Calculated properties

wurtzite GaN (P63mc), Mn on Ga's site next to a vacancy of N, charge +3, spin 2, about Cs symmetry, nucleus: Ga with 4 N at 1.94 to 1.97 Å, 3.34 Å from the atom with the most spin; PBEsol on HSE06 geometries (remark: the isotropic part lacks core polarization); isotropic ⁶⁹Ga hyperfine coupling a 22.1 MHz; axial ⁶⁹Ga hyperfine coupling b (A∥ = a + 2b) 1.47 MHz